We ran DFT (r2SCAN) on AgMgSe2O6 (No. 12) and found that its first-neighbor distance r(Se–O) is 1.64 Å, its first-neighbor distance r(Mg–O) is 2.02 Å and its first-neighbor distance r(Ag–O) is 2.15 Å. We ran DFT (r2SCAN) on Ir2ScY (No. 65) and found that its lightness in the CIE L*a*b* color space is 77, its CIELAB red-green coordinate a* is 7, its b* is 26 and its chroma C* is 27. We ran DFT (r2SCAN) on AuMgLaGe2 (No. 119) and found that its E_f is -0.69 eV/atom. We ran r²SCAN+U on Fe10OF19 (No. 1) and found that its avg. Bader vol. (Fe) is 9.6 Å^3, its avg. Bader vol. (O) is 14.2 Å^3 and its avg. Bader vol. (F) is 13.3 Å^3.